optB88-vdW//rev-vdW-DF2 predicts that Al(acac)(CH$_3$)$_2$/Co(0001) (acac: acetylacetonate) (remark: the same calculation in rev-vdW-DF2 missed its lab check) has a surface binding energy of the adsorbate, E$_b$ (negative if bound) of -1.28 eV and a formation energy referenced to solid Al and gas-phase CH$_4$, H$_2$O and H$_2$ of 3.03 eV.
CCSD(T)//ωB97X-D3(BJ) gives the gas-phase ion-pair formation e⁻ + TeCl(SMe) → TeCl⁻ + SMe⁺ + e⁻ (remark: not checked against measurements) a thermodynamic energy threshold E$_{thr}$ at 0 K of 9.08 eV.
PBE0-D3(BJ) predicts that gaseous Ni(CO)4 has a R(Ni-C), central atom-ligand of 1.805 Å, an IAO charge on the central Ni of 0.69 e and a Bader partial charge on the Ni centre of 0.49 e.
rev-vdW-DF2 gives the reaction Co(acac)3(g) + 2 SiH3Cl(g) → CoSi2(s) + 2 CH3CCH(g) + 3 CH2CO(g) + 3 CO(g) + 11/2 H2(g) + 2 HCl(g) (acac: acetylacetonate) (remark: this method missed its lab check, putting depositions too far uphill) an electronic energy of reaction of 13.26 eV, a free energy change of the reaction at 200 °C, 1 bar of each gas of 2.81 eV, a free energy change of the reaction at 300 °C, 1 bar of each gas of 0.96 eV and a free energy change of the reaction at 400 °C, 1 bar of each gas of -0.89 eV.
harmonic transition-state theory on rev-vdW-DF2 predicts that the formation of SiH$_2$* and an adsorbed fluorine atom from SiH$_2$F* on silicon-terminated C49-type TiSi$_2$(021) (Miller indices for a < c < b) (remark: this method missed its lab check on barriers) has a log10 of the forward rate constant in s⁻¹ at 200 °C of 4.6, a log10 of the forward rate constant in s⁻¹ at 300 °C of 5.9, a log10 of the forward rate constant in s⁻¹ at 400 °C of 6.9 and a log10 of the site-normalized backward rate constant in s⁻¹ at unit coverages, 300 °C of 6.7.
rev-vdW-DF2//r2SCAN+rVV10 gives the etch step *Ir + *Cl → IrCl(g) (the Ir is an adatom, and takes Cl from the terrace) on Ir(111) with its terrace covered by 1.0 Cl per nm² (1.02 nm² cell) (remark: not checked against measurements; its electronic state is in doubt) a ΔE$_r$ for forming the adsorbed products, before they desorb of -0.41 eV and a ΔE$_r$ to the lowest-energy adsorbed product found of -1.07 eV.
r2SCAN+rVV10 on rescaled r2SCAN geometries gives H trapped at a vacancy of Ta in TaN in No. 187 (H next to 2 Ta and 4 N) (remark: not checked against measurements) a ZPE-uncorrected E$_{bind}$(H_i–vacancy) with attraction taken as positive of 1.32 eV and a zero-point-corrected vacancy binding energy E$_{bind}$ of interstitial H (ZPE from r2SCAN, positive when binding is favorable) of 1.36 eV.
r2SCAN+rVV10 predicts that the reaction S (adatom) + Si (top layer) → S (top layer) + Si (adatom) (an adatom's exchange into the top layer) on clean Si(001)-2×1, strained by −3.0% in its plane (2.22 nm² cell) has a zero-point correction to the activation barrier of -0.04 eV and a change in the calculated reaction energy on including ZPE of -0.03 eV.
HSE gives Rh replacing Si (RhSi) in 4H-SiC (on the hexagonal site of Si, net spin 1 μB at charge 0 and 2 μB at charge -1) (remark: such energies were too low in their lab check) a classical (Franck-Condon) emission energy for radiative electron capture at charge 0 of 0.68 eV, a vertical photoionization energy for electron emission from charge state -1 of 1.31 eV, a vertical emission energy for radiative capture of a hole by the defect in charge state -1 of 1.83 eV and a vertical excitation energy from the VBM to the defect level, initial charge state 0 of 2.46 eV.
r²SCAN predicts that the metal with the most spin at interstitial H (charge 0; with a neutral H atom or a hole on O) in underdense amorphous InGaZnO$_4$ of density 5.24 g/cm³ (remark: a learned potential made the glass; the isotropic part lacks core polarization; such forms are almost never the stable ones; some sites ionize in HSE06) has an isotropic ⁶⁷Zn hyperfine coupling (mean over 6 sites where that is Zn) of -48.0 MHz, an isotropic ⁶⁷Zn hyperfine coupling (lowest of 6 sites where that is Zn) of -91.0 MHz, an isotropic ⁶⁷Zn hyperfine coupling (highest of 6 sites where that is Zn) of -4.0 MHz and a scatter (1σ) of the isotropic ⁶⁷Zn hyperfine coupling (over 6 sites where that is Zn) of 34 MHz.
rev-vdW-DF2 gives cyclic C(CH$_2$CH$_3$)CH$_2$CH$_2$CH$_2$CH$_2$ adsorbed on Si-terminated NiSi$_2$(111) a net adsorbate charge (Bader partitioning of the electron density) of -0.58 e, a ΔΦ upon adsorption (1 adsorbate per 1.15 nm²) of -0.40 eV and an upper end of the adsorbate's harmonic vibrational spectrum of 3010 cm⁻¹.
HSE predicts that O_i near the a-HfO$_2$/a-In$_3$GaZn$_2$O$_8$ interface (1.0 Å into the amorphous HfO2 from interface 1, bonded to 1 In + 2 O at charge +2, bonded to 1 Hf + 1 In + 1 Zn at charge -2) (remark: one site in one model; this method missed its lab check) has a U_eff = E(q+1) + E(q−1) − 2E(q) at q = +1 of 1.58 eV, a U_eff = E(q+1) + E(q−1) − 2E(q) at q = 0 of 0.88 eV and a U_eff = E(q+1) + E(q−1) − 2E(q) at q = -1 of -0.77 eV.
PBEsol (partly with r2SCAN force constants) + T-matrix and Boltzmann transport predicts that La on Al's site in α-Al2O3 in R-3c (neutral, La relaxed off the site, 1e20 defects/cm³) (remark: the same calculation in r2SCAN missed its lab check) has an average defect scattering rate of 2 THz phonons from mass contrast alone of 2.1 ns⁻¹, an average defect scattering rate of 3 THz phonons from mass contrast alone of 23 ns⁻¹, an average defect scattering rate of 4 THz phonons from mass contrast alone of 280 ns⁻¹, an average defect scattering rate of 6 THz phonons from mass contrast alone of 100 ns⁻¹, an average defect scattering rate of 8 THz phonons from mass contrast alone of 70 ns⁻¹ and an average defect scattering rate of 12 THz phonons from mass contrast alone of 39 ns⁻¹.
DFT-LDA predicts that Al$_{0.75}$Sc$_{0.25}$N:La (16.7 cat%), layered hexagonal structure with the layers fixed flat (clamped to the wurtzite phase's (0001) plane at -2% biaxial strain, one quasi-random Al28Sc12La8N48 cell) (remark: not checked against measurements) has a lattice constant a of 3.273 Å and a c-axis lattice parameter of 5.242 Å.
HSE06 (relaxed in HSE06) gives interstitial molecular N$_2$ in amorphous In-Ga-Zn-O with In:Ga:Zn of 5:1:6 (at a site beside a void where it rests at charge 0 as an N2 molecule, with N bonded to Zn at 2.13 Å, and N bonded to In at 2.56 Å, Fermi level at the conduction band minimum, against N2 gas) (remark: a learned potential made the glass; not checked against measurements; without dispersion; one site in one model) a formation energy in charge state 0 of 1.40 eV.
scalar-relativistic Hartree-Fock gives a free pair of neutral iodine and xenon atoms (lowest electronic state found, relative to the separate atoms) (remark: not checked against measurements) an interaction energy at a separation of 0.8 Å of 832.2 eV, an interaction energy at a separation of 0.9 Å of 538.5 eV, an interaction energy at a separation of 1 Å of 354.7 eV, an interaction energy at a separation of 1.1 Å of 240.7 eV, an interaction energy at a separation of 1.2 Å of 168.0 eV and an interaction energy at a separation of 1.3 Å of 119.8 eV.
r2SCAN+rVV10 gives 6L WSe$_2$ (AbA/BcB/CaC/AbA/BcB/CaC) (sites lettered from the bottom, anions in capitals) a lattice constant (fixed at the monolayer value) of 3.303 Å, an electrostatic potential of the top vacuum region relative to the bottom one of -244.8 mV and a 2D sheet polarization normal to the plane (positive toward the top) of -2.168 pC/m.
r2SCAN+rVV10 gives the band of the scissor of CH2 bonded to C and N (mixed with the antisymmetric deformation of CH3 bonded to N; antisymmetric deformation of CH3 bonded to C; 2 modes per cell) at the reacting site after the step N-H* + Hf(NEtMe)4 → N-Hf(NEtMe)3* + HNEtMe on (101) surface of α-cristobalite SiO$_2$ with 4.9 NH$_2$ groups per nm² (1.6 nm² cell) (remark: not checked against measurements; one of several forms of this termination; the product may have lower forms) an IR intensity per cell with the field normal to the surface of 3.0 km/mol.
DLPNO-CCSD(T)/CBS//B3LYP-D4 plus ωB97M-V/SMD solvation predicts that the aqueous reaction HF + Si(OH)3(OAl(OH)2(H2O)) → Si(OH)4 + AlF(OH)2(H2O) (undissociated molecules at 1 mol/L in pure water, no explicit solvent) (remark: checked against only a few measurements; the continuum hydrates HF too weakly) has a Gibbs free energy change for the reaction at 25 °C of -40.1 kJ mol⁻¹.
HSE06 ΔSCF on r2SCAN+rVV10 geometries gives a Cl atom (bonded to Si; accepting an H bond from O) of intact adsorbed SiCl4 on hydroxylated monoclinic HfO$_2$($\bar{1}$11) surface (2.3 terminal OH/nm², 2.3 bridging OH/nm²) (coverage 0.76 per nm²) (remark: its lab check passed, but had no case like this; at best metastable, as a reacted form is lower) a Cl 2p3/2 core ionization energy (relative to the vacuum level of the surface with no adsorbate, calibrated using one experimental peak) of 204.21 eV.
RPBE//rev-vdW-DF2 predicts that the reaction W(N(CH3)2)* → W(CH3NCH2)* + H* on W(110) (remark: this method puts whole depositions too far uphill) has a ΔE$_r$ (each adsorbed species calculated separately) of -0.56 eV.
LAK + Boltzmann transport with a constant relaxation time gives Heusler Cu$_2$ScAl (r2SCAN structure) (remark: the same calculation in r2SCAN missed its lab check on Hall coefficients for a constant mean free path) a 295 K ordinary Hall coeff. (low field, − for electrons, + for holes) of 0.228 ×10⁻¹⁰ m³/C.
GGA-PBEsol gives an interstitial F atom ($\mathrm{F_{i}}$) in HfZrO$_4$ in No. 7 (an ordered alloy, in the lowest form on its migration path) (remark: a rival form or path lies close; not checked against measurements) a relaxation volume in charge state -1 with the Fermi level at the valence band maximum of 5.8 Å³ and a relaxation volume of the defect with charge -1, electron chemical potential at the CBM of 3.5 Å³.
ωB97M-V//ωB97X-D3(BJ) gives gaseous SnH(OMe) (name: hydrido(methoxo)tin) a Sn 5p weight in the hole orbital created by vertical ionization of 46 %, a H 1s weight in the hole orbital created by vertical ionization of 25 %, a Sn 5s weight in the hole orbital created by vertical ionization of 22 % and a root-mean-square (RMS) radius of the orbital from which the electron is removed in vertical ionization of 1.8 Å.